## α-cristobalite SiO2(101) with 4.9 single silanols per nm², reaction O-H* + Ni(iPr-amd)2 → O-Ni(iPr-amd)* + HiPr-amd (first ligand exchange; iPr-amd = N,N'-diisopropylacetamidinato), 1.63 nm² cell
r2SCAN+rVV10 results
bond distance of the new Ni-O bond in the product state: 1.79 angstrom